At the MS-PBEl level, Mg4Au2Sn(0001) (#166) (7.7 Å slab) shows a WF of 3.22 eV.

At the HSE06 level, the (110) surface of MnAuAg (I4mm) (9.4 Å film) shows a calculated band-gap energy of 0.00 eV.